Computed values

Crystal, System, Theory, Shortest interatomic distance involving Cu [angstrom]
η2-AlCu, initial space group P-1, DFT (LDA), 2.352